First-principles data

Task: estimate the SCAN0 result for ramsdellite titanium(IV) oxide in No. 62 (ε = +2.4% along [001], all other strain components zero).
Answer: calculated bandgap 5.2 eV
Measurements on unstrained TiO2 (anatase, I41/amd) find a band gap of 3.2 eV (bulk).

Q: What does Hartree-Fock give for ScVO3 in Pnma (+0.5% uniaxial strain along [010])?
A: The net spin moment is 0.4 μ_B/atom.

Task: estimate the N12-SX result for Sr2FeTaO6 in P4/mmm.
Answer: largest single-site spin moment (m_max) 4.143 μ_B

Q: What does DFT-r2SCAN give for orthorhombic RhNiAgIn₃ in No. 38 (-1% isotropic strain within the (001) plane) (remark: doubtful)?
A: The strain energy is 2.177 meV per atom.